formula	case	theory	remark	result
amorphous phase of In-Ga-Zn-O with 1:1:2 cation stoichiometry	hydroxyl's H at an O vacancy holding two H (charge +2)	HSE06 on r²SCAN geometries	such values missed their lab check, which had only other elements; a learned potential made the glass; some sites include a lasting rearrangement of the glass	size of the quadrupole coupling C_Q of ²H (mean over 5 sites) 0.246 MHz; size of the quadrupole coupling C_Q of ²H (lowest of 5 sites) 0.202 MHz; size of the quadrupole coupling C_Q of ²H (highest of 5 sites) 0.301 MHz; scatter (1σ) of the size of the quadrupole coupling C_Q of ²H (over 5 sites) 0.042 MHz
amorphous In-Zn oxide (In:Zn = 2:1)	hydroxyl's H at interstitial H (charge -1; with two electrons trapped on metals)	LAK on r²SCAN geometries	such values missed their lab check, which had only other elements; a learned potential made the glass; most sites may ionize in a larger cell; some sites aren't minima in HSE06; most sites include a lasting rearrangement of the glass; most sites are probably less stable than at charge +1	size of the quadrupole coupling C_Q of ²H (mean over 8 sites) 0.243 MHz; size of the quadrupole coupling C_Q of ²H (lowest of 8 sites) 0.194 MHz; size of the quadrupole coupling C_Q of ²H (highest of 8 sites) 0.293 MHz; scatter (1σ) of the size of the quadrupole coupling C_Q of ²H (over 8 sites) 0.032 MHz
amorphous phase of InGaZnO4 (3 K/ps quench)	H on metal at an O vacancy holding one H (charge -1; with two electrons trapped on metals)	r2SCAN meta-GGA	such values missed their lab check, which had only other elements; a learned potential made the glass; some sites may ionize in a larger cell; some sites include a lasting rearrangement of the glass; most sites are probably less stable than at charge +1	size of the quadrupole coupling C_Q of ²H (mean over 19 sites) 0.061 MHz; size of the quadrupole coupling C_Q of ²H (lowest of 19 sites) 0.039 MHz; size of the quadrupole coupling C_Q of ²H (highest of 19 sites) 0.090 MHz; scatter (1σ) of the size of the quadrupole coupling C_Q of ²H (over 19 sites) 0.016 MHz; size of the quadrupole coupling C_Q of ²H (mean over the 3 sites where it's bonded to 1 Ga) 0.085 MHz; size of the quadrupole coupling C_Q of ²H (mean over the 4 sites where it's bonded to 1 Ga and 1 Zn) 0.070 MHz
a-InGaO (In:Ga = 1:1)	hydroxyl's H at interstitial H (charge -1; with two electrons trapped on metals)	HSE06 on r²SCAN geometries	such values missed their lab check, which had only other elements; a learned potential made the glass; some sites may ionize in a larger cell; some sites aren't minima in HSE06; most sites include a lasting rearrangement of the glass; most sites are probably less stable than at charge +1	size of the quadrupole coupling C_Q of ²H (mean over the 3 sites where its O is bonded to 1 In and 1 Ga) 0.249 MHz; size of the quadrupole coupling C_Q of ²H (mean over the 3 sites where its O is bonded to 1 In and 2 Ga) 0.215 MHz
amorphous In-Zn oxide (In:Zn = 1:1)	hydroxyl's H at interstitial H (charge +1)	LAK on r²SCAN geometries	such values missed their lab check, which had only other elements; a learned potential made the glass; some sites aren't minima in HSE06; most sites include a lasting rearrangement of the glass	size of the quadrupole coupling C_Q of ²H (mean over the 3 sites where its O is bonded to 1 In and 2 Zn) 0.254 MHz; size of the quadrupole coupling C_Q of ²H (mean over the 3 sites where its O is bonded to 3 Zn) 0.188 MHz
amorphous In-Ga-Zn oxide (In:Ga:Zn = 2:1:2)	H on metal at interstitial H (charge -1)	HSE06 on r²SCAN geometries	such values missed their lab check, which had only other elements; a learned potential made the glass; some sites aren't minima in HSE06; some sites include a lasting rearrangement of the glass; most sites probably have a lower form	size of the quadrupole coupling C_Q of ²H (mean over 16 sites) 0.058 MHz; size of the quadrupole coupling C_Q of ²H (lowest of 16 sites) 0.037 MHz; size of the quadrupole coupling C_Q of ²H (highest of 16 sites) 0.079 MHz; scatter (1σ) of the size of the quadrupole coupling C_Q of ²H (over 16 sites) 0.015 MHz; size of the quadrupole coupling C_Q of ²H (mean over the 3 sites where it's bonded to 2 In) 0.050 MHz; size of the quadrupole coupling C_Q of ²H (mean over the 5 sites where it's bonded to 1 In and 1 Zn) 0.055 MHz
amorphous phase of In-Ga-Zn-O with 2:1:1 cation stoichiometry	hydroxyl's H at interstitial H (charge +1)	HSE06 on r²SCAN geometries	such values missed their lab check, which had only other elements; a learned potential made the glass; some sites aren't minima in HSE06; some sites include a lasting rearrangement of the glass	size of the quadrupole coupling C_Q of ²H (mean over 27 sites) 0.229 MHz; size of the quadrupole coupling C_Q of ²H (lowest of 27 sites) 0.142 MHz; size of the quadrupole coupling C_Q of ²H (highest of 27 sites) 0.301 MHz; scatter (1σ) of the size of the quadrupole coupling C_Q of ²H (over 27 sites) 0.051 MHz; size of the quadrupole coupling C_Q of ²H (mean over the 6 sites where its O is bonded to 2 In and 1 Zn) 0.233 MHz; size of the quadrupole coupling C_Q of ²H (mean over the 7 sites where its O is bonded to 3 In) 0.261 MHz
amorphous In-Ga-Zn oxide (In:Ga:Zn = 3:1:2)	hydroxyl's H at interstitial H (charge +1)	HSE06 on r²SCAN geometries	such values missed their lab check, which had only other elements; a learned potential made the glass; some sites aren't minima in HSE06; some sites include a lasting rearrangement of the glass	size of the quadrupole coupling C_Q of ²H (mean over the 5 sites where its O is bonded to 3 In) 0.249 MHz